DFT results

Q: What does DFT-r2SCAN give for interstitial H in MgBe3SiN4 (P21/m)?
A: The change of the cell's net moment with one H atom added is 1 μB.

Q: What does optB86b-vdW, with faces that a learned potential relaxed and DFT didn't give for tetragonal niobium diiodide (I-4m2, tetragonal)?
A: The formation energy of a 5 nm particle, from slabs that a learned potential relaxed and DFT didn't is -0.337 eV per atom.

Task: estimate the DFT-HSE06 result for cubic AsRhSe (P2_13, cubic).
Answer: calculated band gap 1.53 eV

Task: estimate the DFT-r2SCAN result for Cs2La2Ta3NbO14 (Cm).
Answer: net magnetic moment 0.00 μB per atom